{"compound": "ZrRa₂S₄", "space_group": "I4/mmm", "method": "DFT (r2SCAN)", "ρ [g/cm^3]": 5.45, "energy relative to the most stable decomposition products [meV/atom]": -12, "crystal binding energy relative to isolated atoms [eV per atom]": 5.11}
{"compound": "AgTmTe₂", "space_group": "P3m1", "method": "r2SCAN+rVV10", "ρ [g/cm^3]": 7.19, "energy relative to the most stable decomposition products [meV/atom]": 37, "lab value": "density 7.93 g/cm³ (trigonal, CuScS2 type, X-ray)"}
{"compound": "Rh₄HfHo₃", "space_group": "P4/mmm", "method": "DFT (r2SCAN)", "ρ [g/cm^3]": 11.95, "energy relative to the most stable decomposition products [meV/atom]": 7, "total DOS at the Fermi energy [per eV per atom]": 0.52}
{"compound": "Y2ZnSe", "space_group": "Cmcm", "method": "DFT (r2SCAN)", "ρ [g/cm^3]": 5.61, "energy relative to the most stable decomposition products [meV/atom]": -3, "crystal binding energy relative to isolated atoms [eV per atom]": 4.29, "total DOS at the Fermi energy [per eV per atom]": 0.64}
{"compound": "SnTi₄N₂", "space_group": "Cmcm", "method": "DFT (r2SCAN)", "ρ [g/cm^3]": 6.04, "energy relative to the most stable decomposition products [meV/atom]": 104, "crystal binding energy relative to isolated atoms [eV per atom]": 5.74, "total DOS at the Fermi energy [per eV per atom]": 0.47}
{"compound": "MgIn2", "space_group": "I4/mmm", "method": "DFT (r2SCAN)", "ρ [g/cm^3]": 5.88, "energy relative to the most stable decomposition products [meV/atom]": 35, "crystal binding energy relative to isolated atoms [eV per atom]": 2.24, "total DOS at the Fermi energy [per eV per atom]": 0.39}
{"compound": "PbMoTi₂", "space_group": "P4/mmm", "method": "DFT (r2SCAN)", "ρ [g/cm^3]": 9.28, "energy relative to the most stable decomposition products [meV/atom]": -11, "crystal binding energy relative to isolated atoms [eV per atom]": 4.61, "total DOS at the Fermi energy [per eV per atom]": 0.61}
{"compound": "Ni₅Sb", "space_group": "I4/mmm", "system": "non-spin-polarized", "method": "r2SCAN+rVV10", "ρ [g/cm^3]": 9.10, "crystal binding energy relative to isolated atoms [eV per atom]": 4.26, "total DOS at the Fermi energy [per eV per atom]": 1.098}
{"compound": "CsHoZnSe3", "space_group": "Cmcm", "method": "hybrid DFT (HSE06)", "ρ [g/cm^3]": 5.43, "energy relative to the most stable decomposition products [meV/atom]": -34, "lab value": "density 5.604 g/cm³ (orthorhombic, 153 K, X-ray density from lattice parameters)"}
{"compound": "Sc₁₆Ge₁₅RuO₅₆", "space_group": "R3̄m", "method": "DFT (r2SCAN)", "ρ [g/cm^3]": 5.23, "energy relative to the most stable decomposition products [meV/atom]": 8, "crystal binding energy relative to isolated atoms [eV per atom]": 6.01}
{"compound": "ZnAl2Te4", "space_group": "I-4", "method": "r2SCAN+rVV10", "ρ [g/cm^3]": 4.91, "energy relative to the most stable decomposition products [meV/atom]": -24, "crystal binding energy relative to isolated atoms [eV per atom]": 3.29, "lab value": "density 4.95 g/cm³ (defect chalcopyrite, structure assignment uncertain)"}
{"compound": "InY₄Se₆", "space_group": "Cmcm", "method": "r2SCAN+rVV10", "ρ [g/cm^3]": 5.31, "energy relative to the most stable decomposition products [meV/atom]": 117, "crystal binding energy relative to isolated atoms [eV per atom]": 5.17, "total DOS at the Fermi energy [per eV per atom]": 0.22}